Computed values

Crystal & Space group & Method & Remark & Hole mass (harmonic mean over directions) [m_e] \\
\hline
K2NaTa3O9 (potassium sodium tantalum oxide) & P-3m1 & DFT-PBEsol & doubtful & 1.507 \\